Simulation summary

| Compound | Symmetry | Case | Functional | Remark | Result |
|---|---|---|---|---|---|
| PdPtAuZn | P4/mmm | superlattice, 1/1 stacking | DFT-HSE06 | - | formation energy -0.39 eV/atom |
| HfBiTe | - | nanosheet, bilayer, one layer rotated by 180°, Te directly above Bi | N12-SX | - | calculated band gap 0.00 eV |
| HfSSe | - | nanosheet | rev-vdW-DF2 | doubtful | electron affinity 5.14 eV |
| In2Ga2PN2Sb | C2 | 1 + 1 superlattice | DFT-r2SCAN | - | volume 19.2 Å³/atom |